First-principles data

[PET-OMat, by classical dynamics] Sc2Co3Ga [P63/mmc], temperature: 1600: mean CLTE, 300 K to 1600 K (MD, universal potential) = 15.6 ppm/°C